First-principles data

alpha-cristobalite SiO2, [001]–[100] shear strain: +2.25% / PBEsol / m_h* (harmonic average over directions) 1.813 mₑ / E_strained − E_unstrained 1.660 meV atom⁻¹ / tangential stress 1.607 GPa